| Compound | System | Theory | Remark | Thermochemical threshold at 0 K [eV] |
|---|---|---|---|---|
| dissociative (e,2e) ionization of gas-phase CH2(SiCl3)2 to SiCl3⁺ and neutral SiCl3CH2 | parent molecule: bis(trichlorosilyl)methane | CCSD(T)//ωB97X-D3(BJ) | not checked against measurements | 11.82 |